| Formula | Symmetry | System | Functional | Remark | Result |
|---|---|---|---|---|---|
| K4Na4Si3GeAs8 | C2 | - | PBE | - | Ge–neighbour distance averaged over the 4 closest atoms 2.484 angstrom; Si–neighbour distance averaged over the 4 closest atoms 2.403 angstrom |
| MoWS2Se2 | P-6m2 | neutral native S interstitial, vs. pure elements, 24 atoms/cell | optB88-vdW | doubtful: it includes the strain energy of another functional's geometry | ΔEf 3.65 eV |
| SnGe | F-43m | - | PBEsol | - | a-axis length 6.114 angstrom; density 5.562 g/cm³; average nearest-neighbour interatomic distance 2.647 angstrom; minimum interatomic distance excluding H atoms 2.647 angstrom |
| BiSbSe2Te | R3m | sheet, 2 layers | r2SCAN+D4 | doubtful | E_vac − E_CBM 4.65 eV |
| beta-thorium tetrachloride (110) | - | 14.9 Å thick | HSEsol | - | valence band maximum below the vacuum level 9.14 eV |
| Ga4Te2SeS | Cm | - | r2SCAN+D3(BJ) | - | Ga–neighbour distance averaged over the 4 closest atoms 2.508 angstrom |
| Zn2Cd2S3Te (11-20) | P3m1 | 6.1 Å thick | PBEsol | - | computed Eg 1.82 eV |
| Cu3Ni3Se5S | P3m1 | - | SevenNet-l3i5 (machine-learned potential) | - | c44 6.70 GPa; Γ-point frequency of the computational cell's topmost phonon branch 261.2 cm-1 |
| B4PN3 | P-43m | - | PBE | - | volume per atom 7.4 Å^3/atom |
| potassium hexachlorotungstate(IV) (K2WCl6) | Fm-3m | neutral native Cl interstitial, 36-atom simulation cell | PBEsol | - | greatest distance moved by any host atom 0.106 angstrom |
| loellingite iron diarsenide | - | substitutional Ir impurity at the Fe site, on 1 of 8 sublattice sites | PBEsol | - | substitution energy -0.11 eV |
| Zn2Mg3O5 | C2/m | neutral O-site vacancy (next to 3 Mg and 3 Zn), 30-atom simulation cell | LDA | - | computed largest Eg near the Fermi energy 2.613 eV; computed electronic gap between occupied and empty levels 2.613 eV |